DFT results

Ti2ZrNi4Si4 (Immm) / DFT-HSE06 / mean atomic volume 13.1 Å³/atom
CsScCdCl6 (P312) / PET-OMat-S (machine-learned potential) / mean atomic volume 34.6 Å³/atom
Zn4SSe2Te (R3m) / r2SCAN+D3(BJ) / mean atomic volume 22.9 Å³/atom
Sc3Pt3CuGe2 (P-62m) / DFT-r2SCAN / mean atomic volume 16.6 Å³/atom